According to r2SCAN+rVV10, Rb$_{2}$Ac$_{2}$ZrS$_{6}$ (#12) has an electron band mass of 0.90 m0.
According to r2SCAN, BaPd$_{2}$Si (#59) has an ω$_{p}$ of 3.96 eV, a square root of the mean-square Fermi velocity of 6.27 ×10⁵ m/s, a resistivity–mean free path product (ρλ) of 21.4 ×10⁻¹⁶ Ω m², a ħω_p,min of 1.14 eV, a maximum Drude plasma frequency of 4.86 eV and a ρ$_{0λ}$ along the best axis of 14.5 ×10⁻¹⁶ Ω m².
According to r2SCAN+SOC, triclinic YCuW2O8 (P-1) has a bandgap (r2SCAN, SOC included) of 1.30 eV.
At the r2SCAN+rVV10 level, Na$_{2}$ReBr$_{6}$ (sodium hexabromorhenate) (#148) shows a magnitude of the Re quadrupole coupling constant of 32.2 MHz, a highest Re NQR frequency of 9.30 MHz, a principal EFG component V$_{zz}$ at the Br site of 31.9 ×10²¹ V/m², a η$_{Q}$(Br) of 0.04, a magnitude of the Br quadrupole coupling constant of 238 MHz and a highest Br NQR frequency of 119 MHz.
At the r2SCAN level, ordered Ba$_{1.5}$Sr$_{0.5}$BeO$_{3}$ (#164) shows a r2SCAN gap without SOC of 2.79 eV.
According to r2SCAN+rVV10, RbPuSnSe$_{3}$ (#11) has an energy above the hull (EAH) of 38 meV/atom, a cohesive energy of 4.02 eV/atom, a crystallographic density D$_{x}$ of 5.65 g/cc and a heat of formation with spin-orbit effects included of -1.318 eV/atom.
At the r2SCAN level, Tl$_{2}$Mn$_{2}$AsS$_{6}$ (#12) shows a μ_0M_s of 0.33 T and a spin polarization of the density of states at the Fermi level of 100 %.
According to r2SCAN+U, CuZnRhO$_{4}$ (#74) has a NN Cu–O separation of 1.96 Å, a NN Zn–O separation of 1.97 Å and a NN Rh–O separation of 1.99 Å.
At the r2SCAN+SOC level, BaAs$_{2}$F$_{8}$ (#12) shows a valence-band spin splitting Δ$_{v}$ of 0.00 meV, a valence-band spin-splitting constant of 0.00 eV Å, a spin-orbit-induced spin splitting in the conduction band of 0.00 meV and a linear spin-splitting coefficient of the conduction band of 0.00 eV Å.
At the r2SCAN level, Y$_{3}$Ni$_{2}$Zn (#123) shows an Y 4d projected DOS at the Fermi level (states/eV per Y atom) of 0.65, a Ni 3d projected DOS at the Fermi level (states/eV per Ni atom) of 0.54 and a Zn 3d projected DOS at the Fermi level (states/eV per Zn atom) of 0.012.
According to r2SCAN, YScGeSe (R3m) has a 450 nm reflectance of 36 %, a 550 nm reflectance of 36 %, a 633 nm reflectance of 41 % and a 650 nm reflectance of 42 %.
According to r2SCAN, SrNb2O6 (Pbam) has an energy separation between the two highest valence bands of 0.00 eV.
At the r2SCAN+rVV10 level, KLiTlBr$_{3}$ (#11) shows an effective electron mass at 4° to the ab-plane normal of 0.57 m0, an effective electron mass in the b direction of 1.0 m0 and an electron effective mass in a direction tilted 4 degrees from the a axis of 5.4 m0.
At the r2SCAN level, NbV$_{2}$Au$_{2}$ (#139) shows an atomic volume of 16 Å3/atom.
At the r2SCAN+SOC level, orthorhombic Rb2KLiTe2 (Ibam, #72) shows a valence-band spin splitting Δ$_{v}$ of 0.00 meV, a valence-band spin-splitting constant of 0.00 eV Å, a spin-orbit-induced spin splitting in the conduction band of 0.00 meV and a linear spin-splitting coefficient of the conduction band of 0.00 eV Å.
According to r2SCAN+rVV10, Tl$_{2}$CuHgBr$_{6}$ (#12) has a density-of-states mass of conduction electrons of 9.5 m0, an effective DOS N$_{c}$ (T = 300 K) of 7.3e+20 cm^-3, a splitting between the lowest CB and the next like-spin CB of 1.39 eV, a hole effective mass m$_{h}$* of 3.4 m0, a hole density-of-states effective mass of 4.3 m0 and a N$_{v}$ at room temperature of 2.3e+20 cm^-3.